When Nb replacing Si (Nb_Si) in beta-N4Si3 (charge 0, spin 1/2, about Cs symmetry, nucleus: Si with 4 N at 1.69 to 1.74 Å, 3.03 Å from the atom with the most spin, mean of 2 alike) is calculated with HSE06 hybrid DFT (remark: the isotropic part lacks core polarization), the principal ²⁹Si hyperfine value (smallest in size) is -31.4 MHz, the principal ²⁹Si hyperfine value (middle in size) is -31.8 MHz and the principal ²⁹Si hyperfine value (largest in size) is -38.4 MHz.
We ran HSE06 hybrid DFT on Al replacing Si next to N replacing O (Al_Si–N_O) in zircon-type O4SiZr (charge +3, spin 1/2, about C1 symmetry, nucleus: Si with 4 O at 1.62 to 1.64 Å, 3.04 Å from the atom with the most spin) (remark: the isotropic part lacks core polarization) and found that its principal ²⁹Si hyperfine value (smallest in size) is 0.47 MHz, its principal ²⁹Si hyperfine value (middle in size) is 0.50 MHz and its principal ²⁹Si hyperfine value (largest in size) is -0.92 MHz.
We ran HSE06 hybrid DFT on Cr on Si's site in zinc-blende SiGe in F-43m (an ordered alloy, charge -1, spin 3/2, about C3v symmetry, nucleus: Si with 4 Ge at 2.40 Å, 7.85 Å from the atom with the most spin, mean of 6 alike) (remark: may be spin-contaminated; the isotropic part lacks core polarization) and found that its principal ²⁹Si hyperfine value (smallest in size) is 1.42 MHz, its principal ²⁹Si hyperfine value (middle in size) is 1.43 MHz and its principal ²⁹Si hyperfine value (largest in size) is 2.53 MHz.
We ran HSE06 hybrid DFT on substitutional Sn next to an interstitial Ni atom (Sn_Si–Ni_i) in Si (charge +1, spin 1/2, about Cs symmetry, nucleus: Si with 3 Si at 2.34 to 2.36 Å, 1 Ni at 2.38 Å and 1 Sn at 2.66 Å, 2.38 Å from the atom with the most spin, mean of 2 alike) (remark: sensitive to the k-mesh; the isotropic part lacks core polarization) and found that its principal ²⁹Si hyperfine value (smallest in size) is -1.95 MHz, its principal ²⁹Si hyperfine value (middle in size) is 10.8 MHz and its principal ²⁹Si hyperfine value (largest in size) is 13.3 MHz.
We ran HSE06 hybrid DFT on S replacing C next to a missing Si atom (S_C–v_Si) in 4H-CSi in P63mc (4H polytype, charge +1, spin 3/2, on the hexagonal site of Si and the quasi-cubic site of C, about Cs symmetry, nucleus: Si with 4 C at 1.84 to 1.89 Å, 1.84 Å from the atom with the most spin, mean of 4 alike) (remark: a state with opposed spins is lower; the ground state is unsure; the isotropic part lacks core polarization) and found that its principal ²⁹Si hyperfine value (smallest in size) is 10.5 MHz, its principal ²⁹Si hyperfine value (middle in size) is 10.8 MHz and its principal ²⁹Si hyperfine value (largest in size) is 11.3 MHz.
We ran HSE06 hybrid DFT on Tc on Si's site in alpha-quartz SiO2 in P3221 (charge +1, spin 1, about C2 symmetry, nucleus: Si with 4 O at 1.59 to 1.66 Å, 3.23 Å from the atom with the most spin, mean of 2 alike) (remark: the isotropic part lacks core polarization) and found that its principal ²⁹Si hyperfine value (smallest in size) is -5.03 MHz, its principal ²⁹Si hyperfine value (middle in size) is -5.39 MHz and its principal ²⁹Si hyperfine value (largest in size) is -8.14 MHz.
When F replacing O next to F replacing O (F_O–F_O) in sinoite (N2OSi2) (charge -1, spin 1/2, about Cs symmetry, nucleus: Si with 3 N at 1.77 to 1.80 Å and 2 F at 1.89 to 1.91 Å, with the most spin, mean of 2 alike) is calculated with HSE06 hybrid DFT (remark: this charge is never the stable one; the isotropic part lacks core polarization), the principal ²⁹Si hyperfine value (smallest in size) is -264 MHz, the principal ²⁹Si hyperfine value (middle in size) is -265 MHz and the principal ²⁹Si hyperfine value (largest in size) is -338 MHz.
We ran HSE06 hybrid DFT on F replacing O next to P replacing Si (F_O–P_Si) in HfO4Si in I41/amd (charge +1, spin 1/2, about Cs symmetry, nucleus: Si with 4 O at 1.62 to 1.65 Å, 2.71 Å from the atom with the most spin) (remark: this charge is never the stable one; the isotropic part lacks core polarization) and found that its principal ²⁹Si hyperfine value (smallest in size) is 14.9 MHz, its principal ²⁹Si hyperfine value (middle in size) is 17.9 MHz and its principal ²⁹Si hyperfine value (largest in size) is 18.1 MHz.